hexagonal Mg3Ag3AuZn2 in P-62m by r²SCAN -> width of the energy range where the principal components of Re ε differ in sign 0.00 eV, average imaginary part of the interband relative permittivity (800–2500 nm) 58
monoclinic Cs4OBrF in P2_1/m by r²SCAN+rVV10 -> hole effective mass along the b axis 6.5 m_0, hole effective mass at 18° from the normal to the bc plane 22 m_0
tetragonal Ta4NiP in I422 by r²SCAN -> mean atomic volume 15.4 Å³/atom
tetragonal CeAgSb2 in P4/nmm by r²SCAN+rVV10 -> interband ε_2 at 0.5 eV 44, interband ε_2 at 0.75 eV 20, interband ε_2 at 1 eV 17, interband ε_2 at 1.25 eV 16, interband ε_2 at 1.5 eV 16, interband ε_2 at 2 eV 17
tetragonal ScGaGe2 in I4/mmm by r²SCAN -> Ga quadrupolar coupling constant C_Q (absolute value) 33.6 MHz, highest pure quadrupole resonance frequency of gallium 16.8 MHz, electric field gradient V_zz at Ge -7.03 ×10²¹ V/m², η_Q(Ge) 0.00, Ge quadrupolar coupling constant C_Q (absolute value) 33.3 MHz, highest pure quadrupole resonance frequency of germanium 5.55 MHz
tetragonal Sc5Ru4In in P4/mmm by r²SCAN -> mean Bader basin volume V_Bader of Sc 10.5 Å3, mean Bader basin volume V_Bader of Ru 23.5 Å3, mean Bader basin volume V_Bader of In 28.5 Å3
trigonal CdHfTeO6 in P-31c by r²SCAN with spin–orbit coupling -> spin splitting ΔE_VB 0.00 meV, valence-band spin-splitting constant 0.00 eV Å, conduction-band spin splitting 0.00 meV, spin-splitting parameter α of the conduction band 0.00 eV Å
Sc3Ag in Imma by r²SCAN -> R at λ = 450 nm 45 %, R at λ = 550 nm 48 %, R at λ = 633 nm 53 %, R at λ = 650 nm 53 %
monoclinic Y6C2O3N in C2/m by r²SCAN -> width of the energy range where the principal components of Re ε differ in sign 0.00 eV, average imaginary part of the interband relative permittivity (800–2500 nm) 0.39
orthorhombic IOF3 in P2_12_12_1 by r²SCAN+rVV10 -> I 5p orbital occupancy per atom 1.9, normalized first moment of the occupied I 5p projected density of states about the VBM -5.50 eV, O 2p orbital occupancy per atom 4.8, normalized first moment of the occupied O 2p projected density of states about the VBM -2.04 eV, F 2p orbital occupancy per atom 5.5, normalized first moment of the occupied F 2p projected density of states about the VBM -3.07 eV
rhombohedral La12RuIr6 in R-3 by r²SCAN -> mean atomic volume 30.4 Å³/atom
hexagonal Co3Rh in P6_3/mmc by r²SCAN -> interband ε_2 at 3 eV 16, interband ε_2 at 5 eV 6.1